crystal & symmetry & system & functional & remark & result \\
\hline
monoclinic IrPt$_{2}$TeSe$_{5}$ & Pm, No. 6 & temperature: 300 & hybrid DFT (HSE06) & - & phonon thermal conductivity along c at 300 K from Boltzmann transport calculations with the HSE06 hybrid functional 5.12 W/mK \\
Zn3MoO4 & P-4m2 & - & r²SCAN+U & - & formation energy -1.61 eV per atom \\
monoclinic AlZn$_{2}$CsTe$_{4}$ & P2/c, No. 13 & - & HSEsol & without LO-TO splitting & highest Γ-point phonon frequency 343 cm^-1 \\
tetragonal Ag$_{2}$CuGe$_{2}$Si$_{3}$P$_{6}$ & I-42m, No. 121 & - & DFT (r2SCAN) & - & formation energy -0.14 eV per atom \\
tetragonal CuBTe$_{2}$ & I-42d, No. 122 & - & MPB, on r²SCAN with the gap of HSE06 & - & minimum pitch between two waveguides at 1310 nm 927 nm \\
orthorhombic Pd$_{2}$CuO$_{3}$ & Cccm, No. 66 & - & r²SCAN+U & - & formation energy -0.74 eV per atom \\
rhombohedral VLi$_{2}$F$_{6}$ & R-3, No. 148 & - & r²SCAN+U+rVV10 & - & formation energy -3.06 eV per atom \\
rhombohedral WAl$_{6}$O$_{12}$ & R-3, No. 148 & temperature: 300 & DFT (r2SCAN) & - & maximum directional lattice thermal conductivity at 300 K from the Boltzmann transport equation with r2SCAN 14.77 W/mK; κ$_{L}$ (avg., isotopically pure, 300 K, r2SCAN-BTE) 14.72 W/mK; Γ$_{4ph}$/Γ$_{total}$ of heat-carrying phonons at 300 K (r2SCAN, BTE) 2.2 %; Λ at κ$_{cum}$/κ$_{L}$ = 0.5 (r2SCAN phonon BTE, 300 K) 65.6 nm; lattice thermal conductivity along the a axis at 300 K from the Boltzmann transport equation with r2SCAN 14.77 W/mK; b-axis lattice thermal conductivity at 300 K from the Boltzmann transport equation with r2SCAN 14.77 W/mK \\